Q: What does r2SCAN give for a (010)-oriented TiMnNa2S4 surface in P2/m, #10?
A: The surface energy per unit area is 0.47 J m⁻².